Relaxed structures from a DFT study of these cases:
- bis(ethylcyclopentadienyl)ruthenium adsorbed on a full inhibitor layer of butyl(dimethylamino)dimethylsilane (bound by SiMe2(nBu)(NMe2) → SiC8H20N* + ½ H2; 1.3 per nm²) on bare Cu(111)
- the reaction Ru(EtCp)2 → C14H17Ru* + H* (by C-H scission; Ru(EtCp)2 = bis(ethylcyclopentadienyl)ruthenium) at a full inhibitor layer of butyl(dimethylamino)dimethylsilane (bound by SiMe2(nBu)(NMe2) → SiC8H20N* + ½ H2; 1.3 per nm²) on bare Cu(111)
- the reaction [C8H20NSi]* + Ru(EtCp)2 → EtCp* + [C8H20NSi]Ru(EtCp)* (Ru(EtCp)2 = bis(ethylcyclopentadienyl)ruthenium) at a full inhibitor layer of butyl(dimethylamino)dimethylsilane (bound by SiMe2(nBu)(NMe2) → SiC8H20N* + ½ H2; 1.3 per nm²) on bare Cu(111)
- bis(ethylcyclopentadienyl)ruthenium adsorbed on a full inhibitor layer of butyl(dimethylamino)dimethylsilane (bound by SiMe2(nBu)(NMe2) → SiC8H20N* + ½ H2; 1.3 per nm²), less one molecule per cell, on bare Cu(111)
- the reaction Ru(EtCp)2 → C14H17Ru* + H* (by C-H scission; Ru(EtCp)2 = bis(ethylcyclopentadienyl)ruthenium) at a full inhibitor layer of butyl(dimethylamino)dimethylsilane (bound by SiMe2(nBu)(NMe2) → SiC8H20N* + ½ H2; 1.3 per nm²), less one molecule per cell, on bare Cu(111)
- the reaction [C8H20NSi]* + Ru(EtCp)2 → EtCp* + [C8H20NSi]Ru(EtCp)* (Ru(EtCp)2 = bis(ethylcyclopentadienyl)ruthenium) at a full inhibitor layer of butyl(dimethylamino)dimethylsilane (bound by SiMe2(nBu)(NMe2) → SiC8H20N* + ½ H2; 1.3 per nm²), less one molecule per cell, on bare Cu(111)

They can include metastable forms and reference structures, such as a clean host or a free molecule. Learned potentials proposed many of the starting structures, and made any amorphous part.

A slab (C30Cu108H58N2RuSi2), relaxed in r2SCAN+rVV10 with the first 54 atoms held:
201
Lattice="13.0813 0 0 -6.5407 11.3288 0 0 0 27.5" pbc="T T F"
Cu 2.907 0 6
Cu 7.267 0 6
Cu 11.628 0 6
Cu 0.727 1.259 6
Cu 5.087 1.259 6
Cu 9.448 1.259 6
Cu -1.454 2.518 6
Cu 2.907 2.518 6
Cu 7.267 2.518 6
Cu 0.727 3.776 6
Cu 5.087 3.776 6
Cu 9.448 3.776 6
Cu -1.454 5.035 6
Cu 2.907 5.035 6
Cu 7.267 5.035 6
Cu -3.634 6.294 6
Cu 0.727 6.294 6
Cu 5.087 6.294 6
Cu -1.454 7.553 6
Cu 2.907 7.553 6
Cu 7.267 7.553 6
Cu -3.634 8.811 6
Cu 0.727 8.811 6
Cu 5.087 8.811 6
Cu -5.814 10.07 6
Cu -1.453 10.07 6
Cu 2.907 10.07 6
Cu 1.454 0 8.055
Cu 5.814 0 8.055
Cu 10.174 0 8.055
Cu -0.727 1.259 8.055
Cu 3.634 1.259 8.055
Cu 7.994 1.259 8.055
Cu 1.454 2.518 8.055
Cu 5.814 2.518 8.055
Cu 10.174 2.518 8.055
Cu -0.727 3.776 8.055
Cu 3.634 3.776 8.055
Cu 7.994 3.776 8.055
Cu -2.907 5.035 8.055
Cu 1.454 5.035 8.055
Cu 5.814 5.035 8.055
Cu -0.727 6.294 8.055
Cu 3.634 6.294 8.055
Cu 7.994 6.294 8.055
Cu -2.907 7.553 8.055
Cu 1.454 7.553 8.055
Cu 5.814 7.553 8.055
Cu -5.087 8.811 8.055
Cu -0.727 8.811 8.055
Cu 3.634 8.811 8.055
Cu -2.907 10.07 8.055
Cu 1.454 10.07 8.055
Cu 5.814 10.07 8.055
Cu 2.178 1.242 10.1
Cu 10.895 1.246 10.08
Cu -0.006 2.507 10.079
Cu 4.365 2.479 10.117
Cu 8.716 2.503 10.073
Cu -2.167 3.795 10.124
Cu 2.177 3.768 10.08
Cu 6.533 3.759 10.072
Cu -0.015 5.03 10.099
Cu 4.351 5.024 10.083
Cu 8.722 5.038 10.125
Cu -2.21 6.279 10.137
Cu 2.155 6.284 10.114
Cu 6.525 6.281 10.085
Cu -0.009 7.538 10.082
Cu 4.358 7.543 10.09
Cu 8.719 7.511 10.12
Cu -2.173 8.797 10.119
Cu 2.183 8.8 10.075
Cu 6.536 8.803 10.086
Cu -4.364 10.066 10.095
Cu -0.01 10.082 10.137
Cu 4.359 10.059 10.089
Cu -2.195 11.318 10.084
Cu 2.144 11.316 10.134
Cu 6.531 11.319 10.09
Cu 6.52 1.222 10.159
Cu 0.71 1.235 12.124
Cu 9.473 1.258 12.101
Cu 2.878 2.523 12.112
Cu 7.262 2.524 12.093
Cu 11.633 2.503 12.105
Cu 0.731 3.732 12.1
Cu 9.441 3.742 12.094
Cu 5.068 3.751 12.103
Cu 2.901 5.018 12.123
Cu 7.214 5.011 12.097
Cu 5.065 6.272 12.131
Cu 2.908 7.536 12.126
Cu 7.213 7.54 12.108
Cu -1.451 7.554 12.135
Cu -3.681 8.779 12.08
Cu 0.759 8.812 12.069
Cu 5.078 8.795 12.143
Cu 2.936 10.042 12.111
Cu -1.479 10.059 12.139
Cu 7.246 10.053 12.128
Cu 5.083 11.315 12.132
Cu 5.044 1.205 12.236
Cu -1.437 5.052 12.229
Cu 0.739 6.27 12.162
Cu -3.669 11.32 12.155
Cu 9.38 6.253 12.333
Cu 7.32 0.011 12.353
C 4.51 0.004 13.908
C -0.867 6.282 13.888
H -1.008 7.379 14.049
H -1.909 10.233 14.066
H 3.495 0.198 14.293
H 0.148 6.102 14.284
H 6.213 3.017 14.503
H 10.577 3.248 14.472
N 7.354 0.073 14.619
H 9.4 0.593 14.648
H 3.728 2.785 14.597
N 9.363 6.166 14.588
H 8.127 7.884 14.616
H 2.005 9.653 14.611
H 12.108 1.29 14.708
H -0.006 3.561 14.653
H 8.437 4.267 14.704
H 2.32 4.802 14.659
H 7.322 5.637 14.687
H 0.271 9.353 14.747
H 8.297 1.958 14.805
H 4.792 5.04 14.824
H -3.224 8.224 14.759
H 1.507 1.592 14.922
H 4.522 7.852 14.897
Si 5.735 0.663 15.141
C 8.457 0.922 15.101
C 8.287 5.283 15.069
Si -2.088 5.609 15.117
C -4.016 7.531 15.059
C 1.078 10.02 15.065
C -2.05 3.752 15.338
C 5.73 2.523 15.359
C 4.303 3.062 15.495
C -0.616 3.242 15.513
C -0.531 1.726 15.615
C 4.226 4.577 15.647
C 2.793 5.082 15.61
H 4.195 10.434 15.589
H 2.75 6.17 15.7
C 5.002 8.354 15.728
H 0.95 0.139 15.762
C 0.899 1.23 15.76
C 4.826 9.721 16.096
H 8.562 0.866 16.196
H 6.32 2.785 16.248
H 10.427 3.476 16.213
H 8.237 5.268 16.17
H -4.123 7.557 16.15
H 1.187 9.963 16.155
H 3.787 2.586 16.339
H -0.154 3.696 16.398
H 2.192 4.642 16.412
H 11.931 1.385 16.453
H 4.719 4.886 16.577
H 6.292 6.757 16.621
C 5.941 7.778 16.638
H 1.357 1.599 16.684
C -1.737 6.365 16.804
H -1.636 7.452 16.765
H -1.258 10.162 16.806
C -1.185 11.252 16.829
H 1.453 7.637 17.144
H 4.394 0.304 17.183
H -0.797 5.965 17.196
C 5.648 9.981 17.234
H -4.031 9.339 17.365
H -2.519 6.128 17.532
H 6.109 0.194 17.575
C 6.354 8.781 17.573
Ru 4.198 8.455 17.763
H 5.741 10.925 17.751
C 2.121 7.809 17.976
H 3.074 5.808 18.271
C -4.465 9.556 18.343
H -4.756 10.608 18.34
H 1.796 9.974 18.463
C 2.98 6.838 18.577
C 7.407 8.661 18.631
H 7.722 7.616 18.707
C 2.303 9.044 18.67
H 5.939 5.932 19.082
H -3.686 9.423 19.097
C 3.698 7.463 19.646
H 6.992 8.93 19.607
H 4.722 4.819 19.706
C 3.274 8.829 19.697
C 5.406 5.623 19.983
H 3.63 9.57 20.398
C 4.657 6.805 20.587
H 6.127 5.213 20.692
H 5.37 7.555 20.943
H 4.106 6.468 21.475

A slab (C30Cu108H58N2RuSi2), relaxed in r2SCAN+rVV10 with the first 54 atoms held:
201
Lattice="13.0813 0 0 -6.5407 11.3288 0 0 0 27.5" pbc="T T F"
Cu 2.907 0 6
Cu 7.267 0 6
Cu 11.628 0 6
Cu 0.727 1.259 6
Cu 5.087 1.259 6
Cu 9.448 1.259 6
Cu -1.454 2.518 6
Cu 2.907 2.518 6
Cu 7.267 2.518 6
Cu 0.727 3.776 6
Cu 5.087 3.776 6
Cu 9.448 3.776 6
Cu -1.454 5.035 6
Cu 2.907 5.035 6
Cu 7.267 5.035 6
Cu -3.634 6.294 6
Cu 0.727 6.294 6
Cu 5.087 6.294 6
Cu -1.454 7.553 6
Cu 2.907 7.553 6
Cu 7.267 7.553 6
Cu -3.634 8.811 6
Cu 0.727 8.811 6
Cu 5.087 8.811 6
Cu -5.814 10.07 6
Cu -1.453 10.07 6
Cu 2.907 10.07 6
Cu 1.454 0 8.055
Cu 5.814 0 8.055
Cu 10.174 0 8.055
Cu -0.727 1.259 8.055
Cu 3.634 1.259 8.055
Cu 7.994 1.259 8.055
Cu 1.454 2.518 8.055
Cu 5.814 2.518 8.055
Cu 10.174 2.518 8.055
Cu -0.727 3.776 8.055
Cu 3.634 3.776 8.055
Cu 7.994 3.776 8.055
Cu -2.907 5.035 8.055
Cu 1.454 5.035 8.055
Cu 5.814 5.035 8.055
Cu -0.727 6.294 8.055
Cu 3.634 6.294 8.055
Cu 7.994 6.294 8.055
Cu -2.907 7.553 8.055
Cu 1.454 7.553 8.055
Cu 5.814 7.553 8.055
Cu -5.087 8.811 8.055
Cu -0.727 8.811 8.055
Cu 3.634 8.811 8.055
Cu -2.907 10.07 8.055
Cu 1.454 10.07 8.055
Cu 5.814 10.07 8.055
Cu 2.178 1.241 10.1
Cu 10.894 1.245 10.079
Cu -0.007 2.506 10.079
Cu 4.365 2.478 10.117
Cu 8.715 2.502 10.074
Cu -2.168 3.793 10.124
Cu 2.176 3.767 10.081
Cu 6.532 3.758 10.073
Cu -0.016 5.029 10.1
Cu 4.351 5.022 10.083
Cu 8.721 5.037 10.127
Cu -2.211 6.278 10.137
Cu 2.155 6.282 10.115
Cu 6.525 6.279 10.086
Cu -0.01 7.536 10.083
Cu 4.357 7.542 10.091
Cu 8.718 7.51 10.12
Cu -2.173 8.795 10.118
Cu 2.182 8.799 10.076
Cu 6.535 8.802 10.086
Cu -4.364 10.065 10.094
Cu -0.009 10.081 10.137
Cu 4.358 10.058 10.088
Cu -2.195 11.316 10.083
Cu 2.144 11.315 10.134
Cu 6.531 11.318 10.089
Cu 6.521 1.221 10.159
Cu 0.71 1.234 12.122
Cu 9.472 1.256 12.101
Cu 2.878 2.523 12.112
Cu 7.261 2.524 12.094
Cu 11.632 2.501 12.104
Cu 0.73 3.731 12.1
Cu 5.068 3.75 12.105
Cu 9.439 3.741 12.095
Cu 2.901 5.017 12.125
Cu 7.213 5.01 12.1
Cu 5.063 6.27 12.131
Cu 2.906 7.534 12.126
Cu 7.21 7.539 12.108
Cu -1.451 7.551 12.136
Cu -3.682 8.777 12.079
Cu 0.757 8.809 12.069
Cu 5.076 8.795 12.143
Cu 2.936 10.041 12.111
Cu -1.48 10.054 12.137
Cu 7.245 10.052 12.126
Cu 5.082 11.313 12.13
Cu 5.043 1.202 12.233
Cu -1.44 5.049 12.229
Cu 0.739 6.267 12.162
Cu -3.669 11.318 12.154
Cu 9.376 6.254 12.337
Cu 7.319 0.011 12.352
C -0.879 6.267 13.891
C -2.042 11.318 13.901
H -1.017 7.365 14.051
H -1.921 10.22 14.061
H 3.483 0.185 14.288
H 0.135 6.085 14.287
H 6.17 3.02 14.519
H 10.521 3.249 14.474
N 7.346 0.069 14.605
H 3.697 2.74 14.582
N 9.354 6.189 14.594
H 8.133 7.917 14.624
H 1.999 9.65 14.602
H 9.395 0.573 14.687
H 12.037 1.27 14.697
H -0.06 3.535 14.656
H 8.399 4.305 14.708
H 2.229 4.72 14.702
H 7.306 5.694 14.707
H -3.213 8.244 14.729
H 0.264 9.349 14.731
H 8.298 1.951 14.787
H 1.441 1.604 14.885
H 4.7 5.011 14.891
H 4.502 7.548 14.907
Si 5.724 0.648 15.133
C 8.442 0.918 15.105
C 8.266 5.322 15.08
Si -2.106 5.605 15.121
C -4.006 7.564 15.055
C 1.07 10.016 15.051
C -2.099 3.745 15.341
C 5.692 2.506 15.365
H 4.367 10.197 15.369
C 4.25 3.006 15.497
C -0.673 3.216 15.514
C -0.589 1.698 15.604
H 0.913 0.121 15.685
C 0.848 1.211 15.719
C 4.136 4.512 15.692
C 2.692 4.986 15.661
C 5.011 8.08 15.701
H 2.624 6.07 15.78
C 4.936 9.484 15.947
H -4.091 7.611 16.149
H 1.172 9.961 16.141
H 8.516 0.881 16.203
H 10.373 3.48 16.215
H 8.224 5.303 16.18
H 3.735 2.493 16.319
H 6.269 2.769 16.263
H 11.887 1.345 16.448
H -0.205 3.66 16.402
H 2.1 4.511 16.451
H 1.312 1.557 16.648
H 4.61 4.801 16.639
C 5.886 7.513 16.679
C -1.738 6.349 16.809
H 6.152 6.47 16.761
H -1.629 7.436 16.773
H -1.267 10.135 16.786
C -1.182 11.224 16.819
H 1.397 7.793 17.097
C 5.762 9.778 17.076
H 4.407 0.285 17.191
H -0.798 5.941 17.191
H -2.517 6.115 17.541
C 6.365 8.56 17.533
H 5.91 10.753 17.512
H 6.125 0.149 17.558
Ru 4.197 8.407 17.705
C 2.073 7.952 17.925
H -4.706 8.376 18.192
H 2.855 5.895 18.32
H 1.926 10.159 18.31
C 2.844 6.942 18.579
C 7.37 8.413 18.634
C 2.354 9.2 18.562
H 5.575 5.677 19.14
H 7.223 7.445 19.123
H -5.495 10.493 19.212
C 3.609 7.555 19.624
C 3.3 8.955 19.606
C 7.327 9.534 19.664
H 4.267 4.807 19.94
C 5.063 5.537 20.095
H 6.325 9.626 20.089
H 3.709 9.697 20.275
H -5.048 9.348 20.474
C 4.507 6.863 20.602
H 5.769 5.111 20.809
H 5.328 7.536 20.865
H 3.95 6.688 21.531

A slab (C30Cu108H58N2RuSi2), relaxed in r2SCAN+rVV10 with the first 54 atoms held:
201
Lattice="13.0813 0 0 -6.5407 11.3288 0 0 0 27.5" pbc="T T F"
Cu 2.907 0 6
Cu 7.267 0 6
Cu 11.628 0 6
Cu 0.727 1.259 6
Cu 5.087 1.259 6
Cu 9.448 1.259 6
Cu -1.454 2.518 6
Cu 2.907 2.518 6
Cu 7.267 2.518 6
Cu 0.727 3.776 6
Cu 5.087 3.776 6
Cu 9.448 3.776 6
Cu -1.454 5.035 6
Cu 2.907 5.035 6
Cu 7.267 5.035 6
Cu -3.634 6.294 6
Cu 0.727 6.294 6
Cu 5.087 6.294 6
Cu -1.454 7.553 6
Cu 2.907 7.553 6
Cu 7.267 7.553 6
Cu -3.634 8.811 6
Cu 0.727 8.811 6
Cu 5.087 8.811 6
Cu -5.814 10.07 6
Cu -1.453 10.07 6
Cu 2.907 10.07 6
Cu 1.454 0 8.055
Cu 5.814 0 8.055
Cu 10.174 0 8.055
Cu -0.727 1.259 8.055
Cu 3.634 1.259 8.055
Cu 7.994 1.259 8.055
Cu 1.454 2.518 8.055
Cu 5.814 2.518 8.055
Cu 10.174 2.518 8.055
Cu -0.727 3.776 8.055
Cu 3.634 3.776 8.055
Cu 7.994 3.776 8.055
Cu -2.907 5.035 8.055
Cu 1.454 5.035 8.055
Cu 5.814 5.035 8.055
Cu -0.727 6.294 8.055
Cu 3.634 6.294 8.055
Cu 7.994 6.294 8.055
Cu -2.907 7.553 8.055
Cu 1.454 7.553 8.055
Cu 5.814 7.553 8.055
Cu -5.087 8.811 8.055
Cu -0.727 8.811 8.055
Cu 3.634 8.811 8.055
Cu -2.907 10.07 8.055
Cu 1.454 10.07 8.055
Cu 5.814 10.07 8.055
Cu 2.188 1.243 10.087
Cu 10.903 1.228 10.091
Cu -0.01 2.513 10.07
Cu 4.372 2.482 10.106
Cu 8.722 2.503 10.082
Cu -2.172 3.796 10.143
Cu 2.178 3.769 10.079
Cu 6.535 3.757 10.07
Cu -0.014 5.026 10.112
Cu 4.359 5.039 10.085
Cu 8.715 5.011 10.084
Cu -2.178 6.268 10.099
Cu 2.152 6.284 10.118
Cu 6.535 6.298 10.109
Cu -0.011 7.532 10.092
Cu 8.692 7.539 10.092
Cu 4.358 7.554 10.109
Cu -2.186 8.794 10.113
Cu 2.177 8.796 10.076
Cu 6.527 8.802 10.117
Cu 4.36 10.047 10.1
Cu -4.366 10.075 10.102
Cu -0.007 10.077 10.135
Cu -2.187 11.313 10.081
Cu 2.145 11.313 10.128
Cu 6.535 11.311 10.086
Cu 6.525 1.218 10.16
Cu 9.464 1.246 12.096
Cu 0.731 1.255 12.069
Cu 2.894 2.534 12.101
Cu 7.26 2.517 12.094
Cu 11.632 2.488 12.097
Cu 0.738 3.732 12.099
Cu 9.436 3.748 12.134
Cu 5.08 3.764 12.083
Cu 2.904 5.023 12.11
Cu 7.241 5.02 12.089
Cu 5.071 6.283 12.148
Cu 9.412 6.267 12.06
Cu -1.481 7.533 12.131
Cu 2.895 7.538 12.128
Cu -3.678 8.782 12.094
Cu 0.729 8.787 12.084
Cu -1.481 10.044 12.131
Cu 2.91 10.03 12.095
Cu 5.094 11.283 12.139
Cu 2.896 0.007 12.152
Cu 5.048 1.212 12.226
Cu 0.718 6.269 12.185
Cu 7.213 7.57 12.235
Cu -5.801 10.063 12.158
Cu -1.425 5.018 12.317
Cu 5.069 8.781 12.252
Cu 0.762 11.315 12.349
C 4.437 0.089 13.908
C -0.764 5.928 14.045
H 11.55 0.493 14.107
H -2.019 10.322 14.083
H 9.393 3.752 14.21
H 0.287 6.285 14.168
H 7.718 6.73 14.152
H 3.438 0.326 14.309
H -1.374 6.809 14.312
H -3.299 8.481 14.28
H 6.451 2.978 14.406
Ru 6.533 9.142 14.434
H 0.923 3.548 14.461
H 9.634 5.499 14.502
H 3.912 2.981 14.558
H 2.696 5.055 14.61
H 5.292 5.089 14.553
H 1.7 9.406 14.576
N 0.721 11.28 14.602
H 9.34 0.262 14.681
H 1.105 0.453 14.695
H 8.382 1.734 14.81
H -0.05 9.304 14.751
C 5.512 11.113 14.764
H -0.345 2.467 14.95
C 9.51 4.54 15.006
C 7.873 7.463 14.961
C 0.831 9.879 15.049
Si 5.711 0.706 15.114
C 8.429 0.688 15.108
H 3.46 6.556 15.116
C -3.875 8.052 15.095
C -6.182 11.126 15.121
C 5.912 2.559 15.27
C 0.276 3.294 15.32
C 4.561 3.265 15.403
C 4.685 4.782 15.418
C 3.345 5.5 15.375
H 8.556 4.572 15.547
H 3.857 9.795 15.469
C 4.893 10.091 15.536
Si -0.848 4.795 15.55
N 10.602 4.286 15.889
H 1.888 2.069 16.05
H 0.943 9.816 16.14
H 8.503 0.63 16.206
H 6.533 2.773 16.15
C 7.079 10.224 16.218
H 10.515 2.181 16.257
H 4.044 2.927 16.308
H 5.25 5.079 16.306
H 2.825 5.435 16.333
C 7.57 6.969 16.297
C -3.479 7.972 16.405
C 1.177 2.801 16.457
C 5.827 9.615 16.516
H 6.677 6.421 16.556
H -5.069 10.017 16.723
C 5.3 0.089 16.84
C 10.375 3.153 16.76
H 1.794 3.627 16.823
H -2.553 8.36 16.813
H 0.829 6.088 16.857
H -1.492 10.356 16.86
C -0.215 5.799 17.006
H 4.553 7.116 16.95
H 9.348 3.181 17.147
H -0.809 6.709 17.103
H 4.434 0.635 17.224
C 8.582 7.293 17.163
H -0.24 1.409 17.299
H 3.409 8.402 17.313
H 6.127 0.259 17.537
C 0.482 2.155 17.65
H 11.048 3.178 17.617
C 4.322 7.909 17.657
C 5.485 8.879 17.77
H -0.281 5.258 17.954
H 2.044 0.717 18.084
H 6.372 8.37 18.143
H -0.09 2.909 18.198
H -3.041 5.374 18.499
H 5.24 9.652 18.513
C 1.481 1.502 18.596
C 8.621 7.009 18.632
H 4.104 7.453 18.624
H 7.744 6.408 18.896
H -2.305 6.914 18.909
H 2.202 2.234 18.97
C -3.186 6.291 19.075
H -4.551 7.945 19.2
H 0.988 1.048 19.458
H -3.223 6.04 20.137

A slab (C16Cu108H40N2Si2), relaxed in r2SCAN+rVV10 with the first 54 atoms held:
168
Lattice="13.0813 0 0 -6.5407 11.3288 0 0 0 25" pbc="T T F"
Cu 2.907 0 6
Cu 7.267 0 6
Cu 11.628 0 6
Cu 0.727 1.259 6
Cu 5.087 1.259 6
Cu 9.448 1.259 6
Cu -1.454 2.518 6
Cu 2.907 2.518 6
Cu 7.267 2.518 6
Cu 0.727 3.776 6
Cu 5.087 3.776 6
Cu 9.448 3.776 6
Cu -1.454 5.035 6
Cu 2.907 5.035 6
Cu 7.267 5.035 6
Cu -3.634 6.294 6
Cu 0.727 6.294 6
Cu 5.087 6.294 6
Cu -1.454 7.553 6
Cu 2.907 7.553 6
Cu 7.267 7.553 6
Cu -3.634 8.811 6
Cu 0.727 8.811 6
Cu 5.087 8.811 6
Cu -5.814 10.07 6
Cu -1.453 10.07 6
Cu 2.907 10.07 6
Cu 1.454 0 8.056
Cu 5.814 0 8.056
Cu 10.174 0 8.056
Cu -0.727 1.259 8.056
Cu 3.634 1.259 8.056
Cu 7.994 1.259 8.056
Cu 1.454 2.518 8.056
Cu 5.814 2.518 8.056
Cu 10.174 2.518 8.056
Cu -0.727 3.776 8.056
Cu 3.634 3.776 8.056
Cu 7.994 3.776 8.056
Cu -2.907 5.035 8.056
Cu 1.454 5.035 8.056
Cu 5.814 5.035 8.056
Cu -0.727 6.294 8.056
Cu 3.634 6.294 8.056
Cu 7.994 6.294 8.056
Cu -2.907 7.553 8.056
Cu 1.454 7.553 8.056
Cu 5.814 7.553 8.056
Cu -5.087 8.811 8.056
Cu -0.727 8.811 8.056
Cu 3.634 8.811 8.056
Cu -2.907 10.07 8.056
Cu 1.454 10.07 8.056
Cu 5.814 10.07 8.056
Cu 2.186 1.227 10.122
Cu 6.546 1.224 10.126
Cu 10.892 1.242 10.087
Cu -0.008 2.5 10.086
Cu 4.353 2.507 10.084
Cu 8.722 2.501 10.084
Cu -2.167 3.792 10.143
Cu 2.173 3.768 10.082
Cu 6.537 3.764 10.084
Cu -0.015 5.024 10.107
Cu 4.355 5.029 10.087
Cu 8.714 5.016 10.087
Cu -2.186 6.276 10.101
Cu 2.153 6.282 10.117
Cu 6.535 6.282 10.093
Cu -0.012 7.538 10.086
Cu 4.359 7.542 10.089
Cu 8.718 7.545 10.091
Cu -2.171 8.796 10.131
Cu 2.177 8.801 10.077
Cu 6.534 8.799 10.091
Cu -4.362 10.064 10.103
Cu 4.357 10.059 10.09
Cu -2.19 11.314 10.091
Cu 2.142 11.31 10.139
Cu 6.532 11.316 10.092
Cu -0.032 10.082 10.164
Cu 0.721 1.22 12.132
Cu 9.456 1.247 12.118
Cu 5.079 1.284 12.083
Cu 2.896 2.509 12.119
Cu 7.27 2.52 12.103
Cu 11.625 2.487 12.122
Cu 0.74 3.72 12.095
Cu 5.082 3.773 12.113
Cu 9.438 3.759 12.124
Cu 2.91 5.012 12.123
Cu 7.246 5.018 12.129
Cu 5.081 6.28 12.133
Cu 9.397 6.27 12.104
Cu -1.465 7.518 12.144
Cu 2.91 7.533 12.118
Cu 7.241 7.535 12.137
Cu -3.68 8.76 12.116
Cu 0.738 8.794 12.063
Cu 5.078 8.791 12.141
Cu 2.924 10.044 12.111
Cu 7.239 10.047 12.125
Cu 5.077 11.31 12.138
Cu 0.737 6.259 12.166
Cu -1.515 10.075 12.228
Cu -3.638 11.305 12.2
Cu -1.453 5.026 12.28
Cu 0.713 11.32 12.359
C -0.745 6.178 13.876
C -2.394 10.503 14.037
H 0.335 6.353 14.102
H -1.223 7.152 14.133
H -3.324 11.08 14.226
H -2.624 9.502 14.427
H 5.36 2.44 14.459
H -1.137 2.781 14.54
H 8.595 4.297 14.452
H 2.066 9.652 14.52
H 3.084 4.734 14.628
H 0.412 9.026 14.595
N 0.56 11.143 14.559
H 9.021 0.659 14.769
H 7.697 1.83 14.798
H 2.982 2.144 14.783
H 0.42 3.518 14.751
H 8.959 6.736 14.838
C 1.076 9.817 14.958
Si 5.389 0.023 15.13
C 8.001 0.836 15.127
H 9.752 3.15 15.15
H 4.764 4.695 15.151
C 5.053 1.859 15.341
C -0.553 3.384 15.252
C 9.217 4.078 15.344
Si -1.245 5.124 15.373
C 3.732 4.717 15.514
N -2.954 5.153 15.636
C 3.593 2.169 15.7
C -3.634 6.424 15.779
H 3.589 5.661 16.044
H 1.162 9.731 16.049
H -2.935 7.211 16.073
H 8.013 0.806 16.227
H 5.705 2.197 16.159
H 8.522 3.909 16.182
H 0.284 1.722 16.341
H 3.185 1.387 16.352
C 3.403 3.519 16.393
H 10.887 1.5 16.472
C -0.35 2.594 16.549
H 8.668 6.366 16.549
H 2.365 3.597 16.733
H 0.676 5.907 16.729
C -0.412 5.973 16.829
H -1.17 9.503 16.819
C -1.245 10.592 16.847
H -0.665 7.035 16.886
C 11.438 2.114 17.195
H 0.202 3.202 17.275
H 4.025 3.54 17.296
H -2.21 10.836 17.296
H 10.799 2.975 17.418
H -0.466 10.966 17.518
H -0.694 5.513 17.779
H 12.306 0.434 18.254
C 11.688 1.311 18.463
H 10.755 0.962 18.91
H -0.87 1.912 19.21
